- ScMnPt2 (space group I4/mmm): DFT-PBEsol bulk modulus B 171 GPa
- B4 magnesium selenide, biaxial ε_∥ = -3%, (10-10) plane: hybrid DFT (HSE06) computed E_gap 3.60 eV; vs expt.: unstrained MgSe (zinc blende, F-43m): band gap = 4.05 eV (300 K)
- Ca3Sb2S4Te2 (space group No. 166): BEEF-vdW ΔE_f -1.31 eV atom⁻¹
- MgSnO2 (space group I4mm), +1% biaxial strain in the (100) plane: PET-OMat-S+D3(BJ) (machine-learned potential) min. optical phonon freq. at Γ (imag. as negative) 203.2 cm-1
- Sn4Se3Te (space group No. 166), (0001) biaxial strain, ε_∥ = +1.5%, ε_⊥ = 0: DFT-PBEsol (remark: without LO-TO splitting) highest phonon wavenumber at q = 0 (without LO–TO splitting) 150 cm-1
- Al4GaN5 (space group Immm), -3.6% biaxial strain in the (001) plane: DFT (r2SCAN) d_max from Ga to its first coordination shell 2.064 angstrom, ε_⊥ (normal to the (001) plane) 1.313 %
- MgNaN (space group Ama2): DFT (r2SCAN) ρ 2.023 g/cm³, average distance from each atom to its closest neighbor 2.059 angstrom, a-axis lattice constant 6.128 angstrom, lattice constant b 5.870 angstrom, c-axis length 5.596 angstrom, mean distance between the Na site and its first-shell neighbors 2.226 angstrom
- Hf3Zr5Al4 (space group No. 8): r2SCAN+D3(BJ) mean atomic volume 20.5 Å³ per atom
- CdZn2SeS2 (space group Cc): hybrid DFT (HSE06) average distance between Se and its 4 nearest neighbours 2.509 angstrom, average distance between S and its 4 nearest neighbours 2.430 angstrom
- In6P4AsSb (space group P3m1): HISS computed E_gap 0.46 eV
- CoNiZn2 (space group No. 123): DFT-PBEsol ΔE_f -0.12 eV atom⁻¹
- Mg2CdI6 (space group No. 12): SCAN0 computed E_gap 4.46 eV